formula	case	theory	remark	result
reconstructed fluorinated monoclinic ZrO2(-111) surface bearing F, after adsorption of 6.0 HF/nm²	reaction HF(g) → HF(surface, split or whole), 1.33 nm² surface cell	r²SCAN+rVV10	not checked against measurements; a rebuilt layer, which a real surface needn't reach	mean differential reaction energy over the range from zero to this coverage -1.13 eV; mean energy change of the reaction on going from 4.5 nm⁻² to this coverage -1.31 eV
amorphous Al2O3 with 7.2 OH per nm²	reaction O-H* + MoOF4 → O-MoOF3* + HF, 1.11 nm² cell	optB88-vdW//r²SCAN+rVV10	not checked against measurements; one patch of a glass that a learned potential made; other bonds change too; the slab has a lower form	reaction energy before product desorption, relative to the separated reactants -1.50 eV; ΔE, separated reactants → separated products -1.07 eV; gaseous product desorption energy 0.43 eV
CH3CH2CH2C* → CH3CH2CHC* + H* step on the Al-terminated γ-TiAl(110) slab	-	optB88-vdW//rev-vdW-DF2	the same calculation in rev-vdW-DF2 missed its lab check	activation energy (E_a) relative to the adsorbed reactant state 0.94 eV
intermediate minimum along the reaction coordinate for Y–O scission by HCl in the water-solvated Y2O3 model cluster Y(OH)2(H2O)-OY(OH)2(H2O)	3 further explicit waters, etchant at 1 mol/L, its parts already together, a path on which the metal first binds the new group; at this point: with the bond whole and a new group other than water on the metal	ωB97M-V/SMD//B3LYP-D4	-	Y-O Wiberg bond order (bond to the leaving group) 0.48; IAO charge on the central Y atom 1.39 e; charge of the departing O atom in the intrinsic atomic orbital basis -0.83 e; Wiberg bond index (WBI) for the new Y-Cl bond 0.71